crystal	symmetry	case	method	result
Cu4Ga3AlO8	P-3m1	N_O defect (site 1 of 4), 3.12% N-doped	HSE06	calculated widest band gap in the vicinity of the Fermi level 2.130 eV; calculated HOMO-LUMO energy gap ΔEHL 0.000 eV
K2Li2RhO4	C2/m	-	optB86b-vdW	calculated widest band gap in the vicinity of the Fermi level 1.093 eV
ZrSnS3Se	Cm	neutral Se-on-S antisite (site 1 of 3), 36-atom cell	HSE06+D3(BJ)	calculated widest band gap in the vicinity of the Fermi level 0.672 eV; calculated HOMO-LUMO energy gap ΔEHL 0.672 eV
TlNiGaF6	P312	neutral Tl_i defect, periodic cell with 27 atoms	AM05	calculated widest band gap in the vicinity of the Fermi level 0.945 eV; calculated HOMO-LUMO energy gap ΔEHL 0.000 eV